Computed values

half-Heusler ScPdSb in F-43m (+2.25% biaxial strain in the (110) plane) was studied in DFT (PBE) (remark: without LO-TO splitting), where its top optical phonon equals 202 cm⁻¹.